Calculated properties

gaseous Zr(OMe)4(NHMe2), name: (dimethylamine)tetramethoxozirconium; r2SCAN-D4//ωB97X-D3(BJ) (remark: not checked against measurements); vertical ionization energy 8.14 eV
gaseous MoMeCl5, name: pentachloro(methyl)molybdenum; CCSD(T)//ωB97X-D3(BJ) (remark: not checked against measurements); vertical ionization energy 9.91 eV; adiabatic ionization energy (the cation is rearranged) 6.98 eV; vertical electron affinity 3.93 eV; adiabatic electron affinity 4.23 eV; anion vertical detachment energy 4.31 eV
gaseous Ti(SiMe3)(OMe)3, name: trimethoxo(trimethylsilyl)titanium; r2SCAN-D4//ωB97X-D3(BJ) (remark: not checked against measurements); vertical ionization energy 7.19 eV; adiabatic ionization energy (the cation is rearranged) 5.59 eV; adiabatic electron affinity 0.42 eV; anion vertical detachment energy 1.13 eV
gaseous AsMe2(tBu), name: (tert-butyl)dimethylarsine; r2SCAN-D4//ωB97X-D3(BJ) (remark: this method's mean absolute error is over its lab check's limit); vertical ionization energy 8.10 eV
gaseous Zr(OEt)2, name: diethoxozirconium; CCSD(T)//ωB97X-D3(BJ) (remark: not checked against measurements; a ground state's spin is unsure); vertical ionization energy 5.91 eV; adiabatic ionization energy 5.71 eV; vertical electron affinity 0.33 eV; adiabatic electron affinity 0.68 eV
gaseous Ti(NMe2)(OH)3, name: (dimethylamido)trihydroxotitanium; CCSD(T)//ωB97X-D3(BJ) (remark: not checked against measurements); vertical ionization energy 8.51 eV; adiabatic ionization energy 7.61 eV; adiabatic electron affinity 0.32 eV; anion vertical detachment energy 1.01 eV
gaseous ScH(tBu)2, name: bis(tert-butyl)hydridoscandium; ωB97M-V//ωB97X-D3(BJ) (remark: not checked against measurements); vertical ionization energy 7.47 eV; adiabatic ionization energy 6.72 eV; adiabatic electron affinity (the anion is rearranged) 0.43 eV; anion vertical detachment energy (the anion is rearranged) 0.77 eV
gaseous VCp(OH), name: (cyclopentadienyl)(hydroxo)vanadium; ωB97M-V//ωB97X-D3(BJ) (remark: not checked against measurements); vertical ionization energy 7.05 eV; adiabatic ionization energy 6.91 eV
gaseous ScH(NEtMe)2, name: bis(ethylmethylamido)hydridoscandium; r2SCAN-D4//ωB97X-D3(BJ) (remark: not checked against measurements); vertical ionization energy 7.24 eV; adiabatic ionization energy (the cation is rearranged) 6.93 eV; adiabatic electron affinity 0.44 eV; anion vertical detachment energy 0.62 eV
gaseous Ti(CH2Ph)Cl3, name: (benzyl)trichlorotitanium; B2GP-PLYP-D3(BJ)//ωB97X-D3(BJ) (remark: not checked against measurements); vertical ionization energy 8.56 eV; adiabatic ionization energy 8.17 eV; vertical electron affinity 1.70 eV; adiabatic electron affinity 2.21 eV; anion vertical detachment energy 2.54 eV
gaseous GaBr3(NCMe), name: (acetonitrile)tribromogallium; CCSD(T)//ωB97X-D3(BJ) (remark: not checked against measurements); vertical ionization energy 9.89 eV; adiabatic ionization energy 9.26 eV; adiabatic electron affinity (the anion is in loosely held pieces) 1.62 eV; anion vertical detachment energy (the anion is in loosely held pieces) 3.59 eV
gaseous AlCl2(NEt2), name: dichloro(diethylamido)aluminium; CCSD(T)//ωB97X-D3(BJ); vertical ionization energy 8.76 eV
gaseous Zr(SiH3)(NMe2)3, name: tris(dimethylamido)(silyl)zirconium; PBE0-D3(BJ)//ωB97X-D3(BJ) (remark: not checked against measurements); vertical ionization energy 7.55 eV; adiabatic ionization energy 7.04 eV; adiabatic electron affinity 0.15 eV; anion vertical detachment energy 0.65 eV
gaseous Fe(CO)2(NO)2, name: dicarbonyldinitrosyliron; B2GP-PLYP-D3(BJ)//ωB97X-D3(BJ) (remark: not checked against measurements); vertical ionization energy 7.87 eV
gaseous TiH(vinyl)3, name: hydridotrivinyltitanium; ωB97M-V//ωB97X-D3(BJ) (remark: not checked against measurements); vertical ionization energy 9.22 eV; adiabatic ionization energy (the cation is rearranged) 5.57 eV; adiabatic electron affinity (the anion is rearranged) 1.21 eV; anion vertical detachment energy (the anion is rearranged) 1.80 eV
gaseous WCl5(NHtBu), name: (tert-butylamido)pentachlorotungsten; PBE0-D3(BJ)//ωB97X-D3(BJ) (remark: not checked against measurements); vertical ionization energy 9.49 eV; vertical electron affinity 3.41 eV; adiabatic electron affinity 3.64 eV; anion vertical detachment energy 3.81 eV